{"compound": "AuAgYMg", "space_group": "I4/mmm", "method": "hybrid DFT (HSE06)", "computed energy gap [eV]": 0.00}
{"compound": "R-Nb2O5", "space_group": "C2/m", "experimental value": "Nb2O5 (U3O8 type): band gap 3.3 eV", "method": "DD-r2SCANH", "computed energy gap [eV]": 4.46}
{"compound": "GaAuTi", "space_group": "F-43m", "method": "DFT (LDA)", "computed energy gap [eV]": 0.70}
{"compound": "Sc2SbAs", "space_group": "R-3m", "method": "DFT (LDA)", "computed energy gap [eV]": 0.00}
{"compound": "BeTe", "space_group": "P42/mnm", "experimental value": "BeTe (F-43m): band gap 2.8 eV", "method": "hybrid DFT (HSE06)", "computed energy gap [eV]": 2.68}
{"compound": "TiSn3O8", "space_group": "C222", "method": "r2SCAN+D3(BJ)-ATM", "computed energy gap [eV]": 3.42}
{"compound": "MgCaAsCl", "space_group": "R-3m", "method": "B3LYP", "computed energy gap [eV]": 3.21}
{"compound": "CuCo2Nb", "space_group": "Fm-3m", "system": "on the lattice of NbCo2Al", "method": "hybrid DFT (HSE06)", "computed energy gap [eV]": 0.00}
{"compound": "Al2NP", "space_group": "P3m1", "system": "-0.8% biaxial strain in the (11-20) plane", "method": "HSEsol", "computed energy gap [eV]": 0.26}
{"compound": "Ir6Hf3MnMg2", "space_group": "Immm", "method": "HSEsol", "computed energy gap [eV]": 0.00}
{"compound": "AuTi2H2", "space_group": "I4/mmm", "method": "hybrid DFT (HSE06)", "computed energy gap [eV]": 0.00}
{"compound": "VNb2WC4", "space_group": "Pmm2", "method": "DFT (PBEsol)", "computed energy gap [eV]": 0.00}
{"compound": "Li4K2AsSb", "space_group": "Pmm2", "method": "hybrid DFT (HSE06)", "computed energy gap [eV]": 1.39}
{"compound": "Cr7Mn", "space_group": "I4/mmm", "method": "r2SCAN+rVV10", "remark": "doubtful", "computed energy gap [eV]": 0.00}
{"compound": "Ni4Mn3Co", "space_group": "P4/mmm", "system": "+2.4% uniaxial strain along [110]", "method": "PBEsol+DMFT", "remark": "not the ground state", "computed energy gap [eV]": 0.00}
{"compound": "SnZrHfS6", "space_group": "Cm", "system": "+1% biaxial strain in the (001) plane", "method": "DFT (LDA)", "computed energy gap [eV]": 0.51}